When the vapor-phase exchange reaction of In(CH3)3 with SiH3N(CH3)2 yielding In(N(CH3)2)(CH3)2 and SiH3CH3 is calculated with ωB97M-V//ωB97X-D3(BJ), the Eckart tunneling factor at the highest transition state (100 °C) is 1.1, the Eckart tunneling factor at the highest transition state (200 °C) is 1, the Eckart tunneling factor at the highest transition state (300 °C) is 1 and the Eckart tunneling factor at the highest transition state (400 °C) is 1. We ran ωB97M-V//ωB97X-D3(BJ) on the gas-phase ligand exchange CuCl + SiH2I2 → CuI + SiH2ClI and found that its Eckart tunneling factor at the highest transition state (100 °C) is 1, its Eckart tunneling factor at the highest transition state (200 °C) is 1, its Eckart tunneling factor at the highest transition state (300 °C) is 1 and its Eckart tunneling factor at the highest transition state (400 °C) is 1. When the gas-phase oxidative addition Ir(EtCp) + NH3 → IrH(EtCp)(NH2) is calculated with ωB97M-V//ωB97X-D3(BJ), the Eckart tunneling factor at the highest transition state (100 °C, triplet path) is 1, the Eckart tunneling factor at the highest transition state (200 °C, triplet path) is 1, the Eckart tunneling factor at the highest transition state (300 °C, triplet path) is 1 and the Eckart tunneling factor at the highest transition state (400 °C, triplet path) is 1. We ran ωB97M-V//ωB97X-D3(BJ) on the gas-phase oxidative addition of CH3OH to CuCl to form CuH(CH3O)Cl and found that its Eckart tunneling factor at the highest transition state (100 °C, triplet path) is 4.5, its Eckart tunneling factor at the highest transition state (200 °C, triplet path) is 2.4, its Eckart tunneling factor at the highest transition state (300 °C, triplet path) is 1.8 and its Eckart tunneling factor at the highest transition state (400 °C, triplet path) is 1.5. We ran ωB97M-V//ωB97X-D3(BJ) on the metathesis reaction AlF3 + SiCl4 → AlClF2 + SiCl3F in the gas phase and found that its Eckart tunneling factor at the highest transition state (100 °C) is 1, its Eckart tunneling factor at the highest transition state (200 °C) is 1, its Eckart tunneling factor at the highest transition state (300 °C) is 1 and its Eckart tunneling factor at the highest transition state (400 °C) is 1. When the gas-phase reaction CH3C(O)OH + Si(OH)3(Si(OH)3) → SiH(OH)3 + Si(OH)3(OC(O)(CH3)) (second reactant: a molecular model of an oxygen vacancy, which is an Si-Si bond; surface modeled: silica) is calculated with ωB97M-V//ωB97X-D3(BJ), the Eckart tunneling factor at the highest transition state (100 °C) is 1.1, the Eckart tunneling factor at the highest transition state (200 °C) is 1.1, the Eckart tunneling factor at the highest transition state (300 °C) is 1 and the Eckart tunneling factor at the highest transition state (400 °C) is 1. When the homogeneous gas-phase protolytic reaction between MoOCl4 and HI producing MoOCl3I and HCl is calculated with ωB97M-V//ωB97X-D3(BJ), the Eckart tunneling factor at the highest transition state (100 °C) is 1.1, the Eckart tunneling factor at the highest transition state (200 °C) is 1.1, the Eckart tunneling factor at the highest transition state (300 °C) is 1 and the Eckart tunneling factor at the highest transition state (400 °C) is 1. When the gas-phase silylation TiCl4 + SiHCl3 → Ti(SiCl3)Cl3 + HCl is calculated with ωB97M-V//ωB97X-D3(BJ), the Eckart tunneling factor at the highest transition state (100 °C) is 1.2, the Eckart tunneling factor at the highest transition state (200 °C) is 1.1, the Eckart tunneling factor at the highest transition state (300 °C) is 1.1 and the Eckart tunneling factor at the highest transition state (400 °C) is 1.1.